r²SCAN predicts that TiPd2Au4 (C2/m) has a DOS within ~0.2 eV of EF of 0.479 states/eV per atom.
HSEsol gives Cu2Se3 (R-3m) (on the lattice of Cu2Te3) a calculated band gap of 0.00 eV.
r²SCAN gives TiRhCoGe (R3m) (-1.6% biaxial strain in the (0001) plane) a maximum atom-resolved spin moment of 1.536 μB.
mBJ predicts that K5AgO2Se (P4/mmm) has a me* of 0.78 m0.
r²SCAN+D3(BJ) predicts that C8H5FN4 (P-1) (at 3 GPa) has a calculated band gap of 2.55 eV.
HSE gives Y4Sn3Si5 (C2) a volume per atom of 22.9 Å^3/atom.
r²SCAN gives Ti4C5 (I4/m) a crystal density of 4.135 g cm⁻³, an average nearest-neighbor distance ⟨dNN⟩ of 2.111 Å, an a-axis lattice constant of 6.915 Å, a c of 4.225 Å and an avg. 1NN shell distance (C site) of 2.145 Å.
PBEsol+DMFT gives ZrMn6GaSi5 (P-6m2) a calculated band gap of 0.00 eV.
GGA-PBEsol gives CaMg2Hf9P3 (P-3m1) a calculated band gap of 0.00 eV.
r²SCAN predicts that WNi4Al3 (I4/mmm) (on the lattice of WRu4Al3) has an average nearest-neighbor distance ⟨dNN⟩ of 2.574 Å and an avg. NN distance at the Ni site (8 neighbors) of 2.610 Å.
rMS-RPBEl gives TmCd3 (Pm-3m) a DOS within ~0.2 eV of EF of 2.132 states/eV per atom, an average vF of 2.214 10⁵ m/s, a degree of spin polarisation around EF of -71.37 % and a maximum atom-resolved spin moment of 1.352 μB.
r²SCAN predicts that BaAgLiSe2 (Cmme) (remark: doubtful) has a me* of 0.23 m0.